Computed values

the reaction NH3* → NH2* + H* on Mo(321) precovered with 7.2 Cl per nm², 1.11 nm² cell; harmonic transition-state theory on r2SCAN+rVV10//rev-vdW-DF2 (remark: the same calculation in rev-vdW-DF2 missed its lab check on clean surfaces' barriers; any barrier to entering the layer is left out); log10 of the reactive sticking probability at 300 °C, assuming no blocking by the layer -0.5
reaction Ru(C6H6)(tmm)* → Ru(CH2C(CH)CH2)(C6H6)* + H* on Ru(0001) precovered with 7.5 CO per nm², 1.59 nm² cell, tmm: trimethylenemethane; harmonic transition-state theory on r2SCAN+rVV10//rev-vdW-DF2 (remark: the same calculation in rev-vdW-DF2 missed its lab check on clean surfaces' barriers; any barrier to entering the layer is left out; may be too fast, as any rise to the separated fragments isn't counted); log10 of the reactive sticking probability at 300 °C, assuming no blocking by the layer 0.0